Computed values

Q: What does HSE06 give for a Si atom (bonded to 1 O at 1.67 Å, 2 Ge at 2.39 to 2.43 Å and 1 Si at 2.43 Å; 1.3 Å into the Si0.5Ge0.5 from the interface) in a stack of SiO$_2$/Si$_{0.5}$Ge$_{0.5}$(001) with the substrate at its relaxed lattice constant (remark: one small model of the interface; the alloy is an ordered stand-in)?
A: The IAO-derived net atomic charge q(Si) in the ground state is 0.59 e.

Task: estimate the ωB97M-V//r²SCAN+rVV10 result for trichloro(cyclopentadienyl)hafnium adsorbed on hydroxylated (-111) surface of monoclinic ZrO$_2$, with 4.5 bridging OH groups per nm² (1.33 nm² of surface per supercell) (remark: not checked against measurements; includes a rearrangement of the surface).
Answer: adsorption energy for molecular (undissociated) adsorption, negative if favorable -3.18 eV

Q: What does r2SCAN give for an interstitial O$_2$ molecule in amorphous In-Ga-Zn oxide (In:Ga:Zn = 1:3:6) (charge -1, as a superoxide ion, with O bonded to Zn at 2.28 Å, and O bonded to Zn at 2.16 Å) (remark: a learned potential made the glass)?
A: The O–O bond length is 1.324 Å, the highest harmonic wavenumber of the defect with the host atoms frozen is 1155 1/cm and the ⟨q$_{Bader}$⟩ of those O atoms is -0.41 e.

Q: What does DD-RSH-CAM give for Ta$_{i}$ in IGZO (ZnInGaO$_4$) in R3m, rhombohedral (remark: this charge state isn't settled)?
A: The nearest-neighbour Ta–O distance, charge state +3 is 1.89 Å.

Q: What does G0W0@r²SCAN + r²SCAN+rVV10 relaxation energies give for Bi$_{S}$ in molybdenite (molybdenum(IV) sulfide) in P6$_3$/mmc, hexagonal (remark: spin-orbit coupling matters here, and is left out; not converged with the cell's size; not checked against measurements)?
A: The (-/0) level relative to the valence band maximum is 0.28 eV.

Task: estimate the optB88-vdW//r²SCAN+rVV10 result for the reaction HfCp(NMe2)3 → Hf(C5H5)(NMe2)2* + NMe2* (HfCp(NMe2)3 = (cyclopentadienyl)tris(dimethylamido)hafnium) at a full inhibitor layer of ethanol (bound by EtOH → C2H5O* + ½ H2; 6.7 per nm²), less one molecule per cell, on bare W(110) surface (1.48 nm² of surface per supercell) (remark: not checked against measurements; a higher saddle may lie on the way; an unconfirmed saddle; its electronic state is in doubt; the reference layer relaxed to a lower form).
Answer: reaction barrier from the adsorbed state 3.60 eV

Task: estimate the rev-vdW-DF2 result for a 0°-aligned PtSe$_2$-on-SnS$_2$ heterobilayer shifting laterally from AbC AbC to AbC BcA registry (stacking order: bottom → top, anions: uppercase, in-plane lattices: strained to match) (remark: not checked against measurements; sensitive to the choice of valence shells).
Answer: interlayer binding energy (in AbC AbC stacking) 19.16 meV/Å², sliding barrier (out of AbC AbC stacking) 24.45 meV per unit cell, sliding barrier per area (out of AbC AbC stacking) 2.069 meV/Å², sliding barrier (out of AbC BcA stacking) 22.88 meV per unit cell and peak interlayer shear stress (out of AbC AbC stacking) 517 MPa

Task: estimate the ωB97M-V//PBE0-D3(BJ) result for the gas-phase reaction Bi(nPr)3 → Bi(nPr)2 + nPr (remark: not checked against measurements).
Answer: bond dissociation enthalpy at 298 K 201.0 kJ mol⁻¹, Gibbs free energy change of the reaction at 298 K and 1 bar 140 kJ mol⁻¹, Gibbs free energy change of the reaction at 500 K and 1 bar 97 kJ mol⁻¹ and Gibbs free energy change of the reaction at 700 K and 1 bar 54 kJ mol⁻¹

Q: What does LC-ωPBE-D3(BJ)/SMD//B3LYP-D4 give for the aqueous oxidation of the Si-Ge bond of Si(GeH3)2(OH)-GeH3 (a cluster model of SiGe) by H2O2 (3 further explicit waters, etchant at 1 mol/L, multistep oxidation) (remark: this method missed its lab check; in ωB97M-V/SMD it lies below a neighboring minimum, so is no barrier from that side)?
A: The first transition-state free energy with respect to infinitely separated reactants (silicon–oxygen bond formation and hydrogen transfer, 25 °C) is 80.1 kJ mol⁻¹.

Task: estimate the harmonic transition-state theory on optB88-vdW//rev-vdW-DF2 result for the elementary step CH$_3$C(O)O* + * → CH$_2$C(O)O* + H* on Ir(211) (remark: the same calculation in rev-vdW-DF2 missed its lab check on barriers).
Answer: base-10 logarithm of the forward reaction rate constant in s⁻¹ at 200 °C -2.7, base-10 logarithm of the forward reaction rate constant in s⁻¹ at 300 °C -0.2, base-10 logarithm of the forward reaction rate constant in s⁻¹ at 400 °C 1.6 and log10(k$_{rev}$/s⁻¹) at 300 °C, per site at unit coverages 3.2

Task: estimate the optB88-vdW//r²SCAN+rVV10 result for the reaction [C2H3O2]* + Ru(PhEt)(Et-chd) → [C2H3O2]Ru(PhEt)* + Et-chd (Ru(PhEt)(Et-chd) = (1-ethyl-1,4-cyclohexadiene)(ethylbenzene)ruthenium) at a full inhibitor layer of acetic acid (bound by AcOH + OH* → C2H3O2* + H2O; 3.4 per nm²) on amorphous SiO$_2$ with 4.1 OH/nm² (1.45 nm² of surface per supercell) (remark: not checked against measurements; from a constrained structure, not a true saddle; one patch of a glass that a learned potential made; the products lie above the transition state; the slab has a lower form).
Answer: transition-state energy relative to the separated reactants 1.06 eV

Q: What does rev-vdW-DF2 give for Cs adatom on a free-standing 1H-TaS$_2$ monolayer with a V_S2 column vacancy (top and bottom S of the same column missing) (landing site, 46 atoms in the sheet supercell)?
A: The work function on the adatom side of the sheet is 4.56 eV.

Task: estimate the r²SCAN + T-matrix and Boltzmann transport result for Y$_{Ga}$ in corundum-type gallia (N$_{defect}$ = 1E+20 cm-3, zero defect charge) (remark: this method missed its lab check).
Answer: mean inverse phonon lifetime at 1.5 THz from defect-induced force-constant changes alone 0.85 ns⁻¹, mean inverse phonon lifetime at 2 THz from defect-induced force-constant changes alone 3.2 ns⁻¹, mean inverse phonon lifetime at 3 THz from defect-induced force-constant changes alone 41 ns⁻¹, mean inverse phonon lifetime at 4 THz from defect-induced force-constant changes alone 79 ns⁻¹, mean inverse phonon lifetime at 6 THz from defect-induced force-constant changes alone 34 ns⁻¹ and mean inverse phonon lifetime at 8 THz from defect-induced force-constant changes alone 84 ns⁻¹

Task: estimate the scalar-relativistic LDA result for an isolated pair of neutral Ru and I atoms (lowest electronic state found, relative to the separate atoms) (remark: not checked against measurements).
Answer: interaction potential at an internuclear distance of 0.8 Å 643.6 eV, interaction potential at an internuclear distance of 0.9 Å 405.3 eV, interaction potential at an internuclear distance of 1 Å 261.7 eV, interaction potential at an internuclear distance of 1.1 Å 170.1 eV, interaction potential at an internuclear distance of 1.2 Å 109.7 eV and interaction potential at an internuclear distance of 1.3 Å 70.30 eV

Task: estimate the ωB97M-V//r²SCAN+rVV10 result for the reaction N-H* + HfCp2Cl2 → N-Hf(C5H5)2Cl* + HCl (HfCp2Cl2 = dichlorobis(cyclopentadienyl)hafnium) at a full inhibitor layer of acetic acid (bound by AcOH + NH2* → C2H3O2* + NH3; 4.3 per nm²), less one molecule per cell, on amorphous Si$_3$N$_4$ film surface with NH$_2$ and NH site densities of 4.3 and 4.3 nm⁻², respectively (1.16 nm² of surface per supercell) (remark: not checked against measurements; a spectator ligand has slipped on or left its metal; its edge-sharing tetrahedra may be unusually reactive; one patch of a glass that a learned potential made; the slab has a lower form).
Answer: reaction energy from the separated reactants to the adsorbed products 1.71 eV

Task: estimate the ωB97M-V/SMD//B3LYP-D4 result for the H$_3$PO$_4$-aided reaction of SiF$_3$-NHSiH$_3$ (SiN cluster model) with liquid water to break the Si-N bond (plus 3 explicit H2O, etchant conc. 1 M, proceeding associatively) (remark: this method missed its lab check).
Answer: ΔG(INT4) vs. separated reactants (adduct, 25 °C) -31.8 kJ mol⁻¹, ΔG of TS5 (Si–O cleavage) vs. separated reactants at 25 °C 6.2 kJ mol⁻¹, free energy of intermediate 5 (adduct) at 25 °C with respect to the separated reactants -9.3 kJ mol⁻¹ and Gibbs free energy of the product complex relative to the separated reactants at 25 °C -17.8 kJ mol⁻¹

Q: What does rev-vdW-DF2 give for AlH(CH$_3$)* -> Al(CH$_3$)* + H* on γ-TiAl(110) with Al termination (remark: this method missed its lab check; no saddle, as the path falls straight to the products)?
A: The barrier along the proposed path, relative to the adsorbed reactant is 0.03 eV.

Task: estimate the optB88-vdW//rev-vdW-DF2 result for the surface reaction CH$_2$CO(ads) + O(ads) → CHCO(ads) + OH(ads) on Co(0001) (remark: not checked against measurements).
Answer: reaction energy with each species adsorbed separately -0.15 eV

Task: estimate the RPBE ΔSCF on r²SCAN+rVV10 geometries result for a Ru atom (in C14H17Ru; bonded to 8 C, and to 2 Al and Ru of the surface) of reacted Ru(EtCp)2 (split into C14H17Ru (on Al and Ru) and H (on Ru)) on bare (110) face of RuAl (adsorbed at a surface density of 1.00 × 10¹⁴ per cm²) (remark: its lab check passed, but had no case like this; other products may be lower; less sure for a transition metal in a compound).
Answer: binding energy offset of the ruthenium 3d5/2 photoemission peak from the substrate's own peak 1.30 eV

Task: estimate the HSE06 result for defect complex of Ti_In and H near the interface of amorphous HfO$_2$ on amorphous In$_2$O$_3$ (at a depth of 3.0 Å in amorphous In$_2$O$_3$ from interface 1) (remark: one site in one model).
Answer: total spin magnetisation in charge state +4 0.00 μB

Task: estimate the scalar-relativistic r²SCAN result for the bromine–indium neutral-atom pair in isolation (lowest-energy electronic solution found).
Answer: energy difference ΔE between the second-lowest and lowest electronic configurations found at a separation of 0.9 Å 0.98 eV

Task: estimate the CCSD(T)//ωB97X-D3(BJ) result for the reaction CH$_2$FCF$_2$(g) + e⁻ → C$_2$HF$_3$(g) + H⁻(g) (parent molecule: 1,1,2-trifluoroethyl radical) (remark: not checked against measurements).
Answer: minimum energy thermochemically required for the reaction at 0 K 1.09 eV

Q: What does CCSD(T)//ωB97X-D3(BJ) give for gas-phase negative ion formation via e⁻ + IrCl₂Br → IrCl₂⁻ + Br (remark: not checked against measurements)?
A: The minimum energy thermochemically required for the reaction at 0 K is -1.10 eV.

Task: estimate the HSE06-D3(BJ)//r²SCAN+rVV10 result for the etch step (*Si)2(*SiCl)GeCl + Cl2(g) → (*Si)2GeCl2 + *SiCl2 (Cl2 breaking the Ge-Si dimer bond; Ge in place of the reacting Si atom) on silicon (100)-(2×1) with a single chlorine on each dimer atom (periodic surface cell, 1.18 nm² in area) (remark: r2SCAN+rVV10 missed its lab check on barriers; a lower path may exist; its electronic state is in doubt).
Answer: energy barrier from the adsorbed state 1.79 eV, transition-state energy relative to the separated reactants 1.60 eV, energy barrier for the back reaction 2.87 eV and maximum energy climb along the reaction path, from any state to a later one 1.79 eV